Computed values

According to MACE-MPA-0 (machine-learned potential), a two-dimensional crystal of ordered Sb₂Se₂.₅S₀.₅ (remark: doubtful: the cell and its end members may not have kept one structure) has a mixing energy relative to isostructural Sb₂S₃ and Sb₂Se₃ sheets of -0.702 meV atom⁻¹. According to HSEsol, a sheet of Sb4SeS5 (remark: doubtful: it includes the strain energy of another functional's geometry) has a mixing energy relative to isostructural Sb₂S₃ and Sb₂Se₃ sheets of 1.999 meV atom⁻¹.